Simulation summary

TiCl4 adsorbed on bare wurtzite ZnO(10-10), coverage 0.75 per nm², reacted: split into TiCl3 (on O and Zn) and Cl (on Zn), 1 Ti-Cl bond opened by HSE06-D3//r2SCAN+rVV10 (remark: not checked against measurements; other products may be lower) => reactive adsorption energy from the gas (negative if exothermic) -3.68 eV